formula  space group  system  method  remark  result
AlF3 (bulk)  R-3c  etch reaction AlF3(s) + 2 CH4(g) → AlF(CH3)2(g) + 2 HF(g)  rev-vdW-DF2//r2SCAN+rVV10  only r2SCAN+rVV10 has a lab check's verdict  overall reaction energy per atom removed 6.46 eV
interface-adjacent As vacancy in the Al2O3/In0.5Ga0.5As(001) heterostructure with a cation-terminated In0.5Ga0.5As surface  -  1.9 Å into the In0.5Ga0.5As from interface 2, the lower cation-terminated (001) face of In0.5Ga0.5As against Al2O3, at a site bonded to 2 Ga + 2 In  HSE06  one site in one model; shallow levels aren't counted; includes a wider rearrangement of the stack; the defect moves or rebonds away from this site  stable charge with the Fermi level at the VBM of In0.5Ga0.5As 3 e; stable charge with the Fermi level at the CBM of In0.5Ga0.5As 1 e
amorphous In-Ga-Zn-O (In:Ga:Zn = 2:1:1)  -  Ga atom (bonded to 4 O; 3.86 Å from the defect) at an O vacancy holding one H (charge -1; as H on metal; the missing O was bonded to 2 In and 1 Ga; nearest metals In at 1.9 Å, Ga at 2.1 Å, In at 2.3 Å, Zn at 2.7 Å and Zn at 3.2 Å)  r2SCAN  such values missed their lab check; a learned potential made the glass; it may ionize in a larger cell; metals trap two of the electrons, and in HSE06 such forms are almost never as stable as charge +1  quadrupole coupling C_Q of ⁷¹Ga 18.8 MHz; field-gradient asymmetry η 0.70
3C-SiC  F-43m  Fe on C's site, charge +2, 2 unpaired electrons, Fe relaxed off the site, like an interstitial beside a vacancy, no free-carrier scattering, 1e20 defects/cm³  PBEsol (partly with r2SCAN force constants) + T-matrix and Boltzmann transport  the same calculation in r2SCAN missed its lab check on dopants that give free carriers; leaves out scattering by the defect's spin or reorientation; from a small supercell, whose images affect the defect strongly; rough, as it relaxed to another structure than r2SCAN's; that move may be an artifact of one k-point; rough, as its distortion may be an artifact of one k-point; sensitive to a small gap between the defect's levels  mean phonon-defect scattering rate from the mass change alone (2 THz) 0.21 ns⁻¹; mean phonon-defect scattering rate from the mass change alone (3 THz) 1.3 ns⁻¹; mean phonon-defect scattering rate from the mass change alone (4 THz) 5.8 ns⁻¹; mean phonon-defect scattering rate from the mass change alone (6 THz) 82 ns⁻¹; mean phonon-defect scattering rate from the mass change alone (8 THz) 94 ns⁻¹; mean phonon-defect scattering rate from the mass change alone (12 THz) 48 ns⁻¹
gas-phase dissociative electron attachment e⁻ + Zn(OH)(hfac) → Zn(hfac)⁻ + OH  -  hfac: hexafluoroacetylacetonato  ωB97M-V//ωB97X-D3(BJ)  not checked against measurements  thermochemical threshold energy at 0 K 1.69 eV
Si–H bond-breaking reaction of Si(GeH3)(OH)2–H, a cluster model for SiGe, with OH⁻(aq)  -  3 further explicit waters, etchant at 1 mol/L, an alternative to the lowest path found, associative path  DLPNO-CCSD(T)/CBS//B3LYP-D4 plus ωB97M-V/SMD solvation  this method missed its lab check  Gibbs energy barrier at 25 °C (largest rise from the reactants or any minimum reached first) 56.4 kJ/mol
amorphous InGaZnO4 quenched at 3 K/ps  -  In atom (bonded to 6 O; 3.56 Å from the defect) at interstitial H (charge -1; as H on metal; nearest metals In at 1.8 Å, Zn at 1.9 Å, Zn at 2.1 Å, Zn at 2.3 Å and In at 3.2 Å)  r2SCAN  not checked against measurements; a learned potential made the glass; usually not the lowest form at this charge; includes a lasting rearrangement of the glass; without the cell's charged background, about 0.2 eV higher per unit of positive charge; with the core hole its sign may differ  initial-state In 1s binding-energy shift (relative to its element's mean in the defect-free film) 0.01 eV; initial-state In 1s binding-energy shift (relative to the same atom without the defect) 0.24 eV
zinc-blende SiGe  -  V_{Si}-Ga_{Si}, an ordered alloy, net spin 0 μB at charge -1 and 1 μB at charge -2  r2SCAN  the same atoms are lower as another defect; the spin is unsure; the pair isn't bound at some charges; such values missed their lab check  relaxation energy (charge -1, from the geometry of charge -2) 0.06 eV; Huang Rhys factor (charge -1, from the geometry of charge -2) 4.4; effective phonon energy (charge -1, along the -1/-2 configuration coordinate) 13 meV; relaxation energy (charge -2, from the geometry of charge -1) 0.07 eV; Huang Rhys factor (charge -2, from the geometry of charge -1) 5.2; effective phonon energy (charge -2, along the -1/-2 configuration coordinate) 14 meV
gaseous Ru(OMe)2  -  name: dimethoxoruthenium  CCSD(T)//ωB97X-D3(BJ)  not checked against measurements  vertical electron affinity 1.42 eV; adiabatic electron affinity 1.56 eV; anion vertical detachment energy 1.68 eV
bare W(110) surface  -  Mo atom (in MoO2; bonded to 2 O, and to 3 W of the surface) of the adsorbed product of the step MoO2Cl* → MoO2* + Cl* (earlier: MoO2Cl2 dissociates at its bond to Cl), coverage 0.88 per nm²  r2SCAN on r2SCAN+rVV10 geometries  the product may have lower forms  Bader charge of Mo (ground state) 0.42 e; Bader charge of Mo (with the core hole, counting its charge) 0.11 e; adsorbate's gain of Bader electrons with the core hole (which overstates the charge transfer) 1.26
amorphous ZrO2 on amorphous Al2O3  -  O atom (bonded to 3 Al at 1.78 to 1.97 Å; 2.4 Å from the defect's centre; 1.6 Å into the amorphous Al2O3 from the interface) at an O vacancy (charge 0; 0.3 Å into the amorphous Al2O3 from the interface) in a stack  r2SCAN ΔSCF on HSE06 geometries  atoms' shifts narrowly missed their lab check; one small model of the interface; includes this model's interface dipole  core-level O 1s binding-energy shift (relative to the mean line inside the amorphous ZrO2 without the defect) 1.14 eV
amorphous In-Ga-Zn-O (In:Ga:Zn = 3:2:1)  -  O atom (bonded to 1 In, 2 Ga and 1 Zn; 2.74 Å from the defect) at an O vacancy holding two H (charge 0; as two H on metals; the missing O was bonded to 2 In, 1 Ga and 1 Zn; nearest metals Zn at 1.9 Å, Ga at 2.1 Å, In at 2.5 Å, In at 3.1 Å and In at 3.6 Å)  HSE06 on r2SCAN geometries  such values missed their lab check; a learned potential made the glass  quadrupole coupling C_Q of ¹⁷O 1.60 MHz
single Pt atom on freestanding 1H-WSe2 monolayer with one Se vacancy in the top Se layer  -  at the transition state for passing through  r2SCAN+rVV10  -  deformation energy of the sheet 5.35 eV
loss of one H atom from adsorbed CH3NCH2 to the Rh(111) surface, leaving CH3NCH* and H*  -  -  rev-vdW-DF2  -  C-H distance in the transition state (breaking bond) 1.45 Å; magnitude of the transition state's imaginary frequency (rigid slab) 695 cm-1; net Bader charge on the adsorbate in the transition state -0.24 e; zero-point correction to the forward barrier -0.13 eV
Cl atom elimination from ClCN upon gas-phase electron capture to leave the CN⁻ anion  -  parent molecule: cyanogen chloride  CCSD(T)//ωB97X-D3(BJ)  not checked against measurements  thermochemical threshold energy at 0 K 0.45 eV
H atom transfer from adsorbed AlH3 to the Al-terminated Al3Ti(110) surface, leaving AlH2*  -  -  rev-vdW-DF2  this method puts whole depositions too far uphill  reaction energy (each species adsorbed separately) 0.05 eV
InGaZnO4 (R3m) containing 3.1×10²¹ cm⁻³ of Ge_In defects (25% of In sites)  -  crystal with Ga and Zn in separate layers, periodic array of neutral dopants, at the undoped r2SCAN lattice, no spin-orbit coupling  r2SCAN  the same calculation in HSE06 missed its lab check  theoretical change in the band gap on doping (between the host-like band edges) -0.382 eV
H-covered Si(100)-p(2×1) with all dimers doubly occupied (one H per dimer Si)  -  C atom (in C11H21O2; bonded to H and 2 C) of reacted 2,2,6,6-tetramethyl-3,5-heptanedione (enol) (turned into C11H21O2 (with H from the slab, on Si)), coverage 0.42 per nm²  PBEsol ΔSCF on r2SCAN+rVV10 geometries  not checked against measurements; other products may be lower  core-level C 1s binding-energy shift (relative to C bonded to H and 2 C in gaseous Hthd) -1.35 eV
S substituting for Al at the coincidence interface of Al-terminated θ-CuAl2(001) with two sheets of graphene  -  one solute atom per 1.08 nm², matched at 3:20 surface cells, rotated by 15°, graphene strained by 3.5% and -0.4%  r2SCAN+rVV10  not checked against measurements; an idealized interface, with no sites tried inside the graphene; the solute relaxes over 1 Å off that site  segregation energy from a substitutional site in bulk CuAl2 (negative if bound) (most stable site) -1.30 eV
CH3CH2CHCH2 on Ru(0001)  -  -  detailed balance with unit sticking on optB88-vdW//rev-vdW-DF2  the same calculation in rev-vdW-DF2 missed its lab check on binding energies  log10 of the desorption rate constant in s⁻¹ (200 °C) 2.0; log10 of the desorption rate constant in s⁻¹ (300 °C) 4.8; log10 of the desorption rate constant in s⁻¹ (400 °C) 6.7
α-quartz silicon dioxide  -  Ir_{Si} defect, charge +1, atom: Si with 4 O at 1.59 to 1.69 Å, 3.2 Å from the defect  r2SCAN ΔSCF  such values missed their lab check; the frozen core may make Si's shifts 10 to 20% too large  core-level Si 2p binding-energy shift (relative to the perfect crystal) 1.01 eV; initial-state part of the Si 2p shift (relative to the perfect crystal) 1.25 eV; final-state (screening) part of the Si 2p shift (relative to the perfect crystal) -0.24 eV
the reaction SiF* + H* → HF* + Si* on Si-terminated hexagonal MoSi2(10-11)  -  -  rev-vdW-DF2  -  F-Si distance in the transition state (breaking bond) 2.00 Å; F-H distance in the transition state (forming bond) 1.18 Å; magnitude of the transition state's imaginary frequency (rigid slab) 849 cm-1; net Bader charge on the adsorbate in the transition state -0.09 e; zero-point correction to the forward barrier -0.10 eV
gas-phase fragmentation of TiCl3(NC4H8) into separated NC4H8⁺ (isomerized) and TiCl3⁻ ions by inelastic electron scattering  -  ligand: pyrrolidino  r2SCAN-D4//ωB97X-D3(BJ)  not checked against measurements  thermochemical threshold energy at 0 K 6.73 eV
stack of amorphous HfO2 and amorphous SiO2 between TiN(001) electrodes with 1.7 more O per nm²  -  -  r2SCAN  one small model of the interface  number of Bader electrons gained by the electrode per interface area -2.33 per nm²